compound; symmetry; functional; remark; formation energy [eV per atom]
GaInAsSb; P4̄m2, #115; PET-OMat-S (machine-learned potential); -; -0.17
YSc2Ni3; P4/mmm; HSE06; doubtful: it includes the strain energy of another functional's geometry; -0.45
Hg₂Mg₂SeTe₃; P4̄m2, #115; LDA; -; -0.48
HgTa₃; Pm3̄n, #223; SevenNet-l3i5 (machine-learned potential); -; 0.26
BaSrSi8O18; P312; r²SCAN; -; -3.09
NiMoSi; Imma, #74; PET-OMat-S (machine-learned potential); -; -0.47
MoSi₃C₄; Cm, #8; MACE-MPA-0 (machine-learned potential); -; 0.06
HgCdSr₄As₄; Cm, #8; r²SCAN; -; -1.11
Mg₃MnSe₄; P4̄2m, #111; r²SCAN; -; -1.33
SnHfZn₂O₆; P2₁/c, #14; GGA-PBEsol; -; -2.08
Ga₃PAsSb; P3m1, #156; GGA-PBEsol; -; -0.23
InCuY₂; Fm3̄m, #225; r²SCAN; -; -0.41
SnAu₂GeTe₄; Fmm2, #42; HSE06; -; -0.05
Ru6ZnSi; P4/mmm; HSE06; -; 0.01
Y₂PBi; P4/nmm, #129; GGA-PBEsol; -; -0.93
Au₄V₃Nb₅; P1, #1; HSE06; -; -0.05